First-principles data

monoclinic O2Zr (P21/c), Mg(Zr)–Nb(Zr) pair, charge -2, spin 1/2, about C1 symmetry, nucleus: Zr with 7 O at 2.06 to 2.28 Å, 3.44 Å from the atom with the most spin | HSE06 hybrid DFT (remark: hardly checked against measurements for such a metal; the isotropic part lacks core polarization) | axial hyperfine parameter b of ⁹¹Zr (defined by A∥ = a + 2b): 0.50 MHz
HfO4Zr (Pc), Ga(Hf)–Si(Hf) pair, polar orthorhombic phase, Hf and Zr in alternate (001) planes, charge 0, spin 1/2, about C1 symmetry, nucleus: Zr with 7 O at 2.04 to 2.33 Å, 3.45 Å from the atom with the most spin | HSE06 hybrid DFT (remark: a lower, rearranged state exists; the isotropic part lacks core polarization) | axial hyperfine parameter b of ⁹¹Zr (defined by A∥ = a + 2b): 0.19 MHz